Simulation summary

We ran GGA-PBEsol on Co₂MoTa (space group Cmmm) and found that its frequency of the lowest Γ-point optical mode (negative values denote imaginary frequencies) is 65.11 cm⁻¹, its electron-phonon mass enhancement parameter λ is 0.612 and its electronic MFP λ_e (T = 300 K) is 4.617 nm.

When Ga₂MgSrZn (space group I-4m2) (under 1 GPa) is calculated with PET-OMat-S (machine-learned potential), the frequency of the lowest Γ-point optical mode (negative values denote imaginary frequencies) is 86.14 cm⁻¹.

We ran rVV10 on ordered Zr₀.₅Ti₀.₅S₃ (space group Pm) (+5.4% shear deformation between [010] and [001]) and found that its frequency of the lowest Γ-point optical mode (negative values denote imaginary frequencies) is 46.92 cm⁻¹.

Measurements on unstrained V2O5 (Pmmn) find an electronic permittivity of 4 and a refractive index of 2.42. When α-vanadium(V) oxide (space group Pmmn) (+1.5% isotropic strain within the (100) plane) is calculated with r²SCAN, the frequency of the lowest Γ-point optical mode (negative values denote imaginary frequencies) is 69.17 cm⁻¹, the orientationally averaged electronic relative permittivity ε_r,∞ is 4.906 and the orientationally averaged refractive index in the long-wavelength limit is 2.215.

We ran GGA-PBEsol on HfNbSiN (space group R3m) and found that its frequency of the lowest Γ-point optical mode (negative values denote imaginary frequencies) is 130.7 cm⁻¹.

When ordered Sn₀.₇₅Ge₀.₂₅S (space group Pm) is calculated with rVV10, the frequency of the lowest Γ-point optical mode (negative values denote imaginary frequencies) is 37.50 cm⁻¹.

When Ba3PtAu2P3 (space group R32) is calculated with GGA-PBEsol, the frequency of the lowest Γ-point optical mode (negative values denote imaginary frequencies) is 67.33 cm⁻¹.

When molybdenum dinitride (space group P6₃/mmc) (under 20 GPa) is calculated with GGA-PBEsol, the frequency of the lowest Γ-point optical mode (negative values denote imaginary frequencies) is 161.6 cm⁻¹, the direction-averaged lattice contribution to the thermal conductivity at 300 K is 168.3 W/m-K, the lattice thermal conductivity κ_⊥ (normal to c) at 300 K is 160.4 W/m-K, the c-axis κ_lat at 300 K is 184.1 W/m-K and the isotopically pure lattice thermal conductivity κ_pure at 300 K, averaged over x, y and z is 252.5 W/m-K.

When As₆Ga₅In (space group P31m) is calculated with MACE-MPA-0 (machine-learned potential), the frequency of the lowest Γ-point optical mode (negative values denote imaginary frequencies) is 54.65 cm⁻¹.

We ran r²SCAN on RbPBr6 (space group C2/m) (+3% biaxial strain in the (001) plane) and found that its frequency of the lowest Γ-point optical mode (negative values denote imaginary frequencies) is 24.10 cm⁻¹.

When LaLuNb₂O₈ (space group Cm) (+1% isotropic strain within the (001) plane) is calculated with r²SCAN, the frequency of the lowest Γ-point optical mode (negative values denote imaginary frequencies) is -40.53 cm⁻¹, the orientationally averaged electronic relative permittivity ε_r,∞ is 4.842 and the orientationally averaged refractive index in the long-wavelength limit is 2.200.

When cubic perovskite BaMoO₃ is calculated with GGA-PBEsol, the frequency of the lowest Γ-point optical mode (negative values denote imaginary frequencies) is 138.6 cm⁻¹.

When AgPS (space group Pnma) (-1.2% isotropic strain within the (001) plane) is calculated with r²SCAN, the frequency of the lowest Γ-point optical mode (negative values denote imaginary frequencies) is 12.12 cm⁻¹.

We ran HSE on HgGeSb2 (space group R-3m) (on the lattice of InGeSb2) and found that its frequency of the lowest Γ-point optical mode (negative values denote imaginary frequencies) is 63.06 cm⁻¹.

When Ga2AlB3N2P4 (space group Cm) (+1.5% biaxial strain in the (001) plane) is calculated with r²SCAN, the frequency of the lowest Γ-point optical mode (negative values denote imaginary frequencies) is 104.9 cm⁻¹.

We ran PBEsol+D3 on barium trisulfide (space group Aea2) and found that its frequency of the lowest Γ-point optical mode (negative values denote imaginary frequencies) is 51.09 cm⁻¹.

We ran GGA-PBEsol on antiperovskite Ca₃OSn (space group Pm-3m) (under uniaxial strain of -3% in the [111] direction) and found that its frequency of the lowest Γ-point optical mode (negative values denote imaginary frequencies) is 112.6 cm⁻¹.

We ran GGA-PBEsol on Au₄Y (space group I4/mmm) and found that its frequency of the lowest Γ-point optical mode (negative values denote imaginary frequencies) is -34.71 cm⁻¹.

When CuSc₂Si₂ (space group P4/mbm) is calculated with PET-OMAD-S (machine-learned potential), the frequency of the lowest Γ-point optical mode (negative values denote imaginary frequencies) is 82.08 cm⁻¹.

When ZrScRh10 (space group C2/m) (-0.75% uniaxial strain along [100]) is calculated with GGA-PBEsol, the frequency of the lowest Γ-point optical mode (negative values denote imaginary frequencies) is 93.83 cm⁻¹.

We ran GGA-PBEsol on Ru2CoAl3 (space group Cmmm) and found that its frequency of the lowest Γ-point optical mode (negative values denote imaginary frequencies) is 116.9 cm⁻¹.

When half-Heusler GeNiZr (space group F-43m) is calculated with SG4, the frequency of the lowest Γ-point optical mode (negative values denote imaginary frequencies) is 220.2 cm⁻¹ and the Δn (n_e − n_o) is 0.000.

When TaVAu6 (space group Cmmm) is calculated with GGA-PBEsol, the frequency of the lowest Γ-point optical mode (negative values denote imaginary frequencies) is 47.73 cm⁻¹.

When 3R-TaS2 (space group R3m) (+1% biaxial strain in the (0001) plane) is calculated with rVV10, the frequency of the lowest Γ-point optical mode (negative values denote imaginary frequencies) is 210.2 cm⁻¹.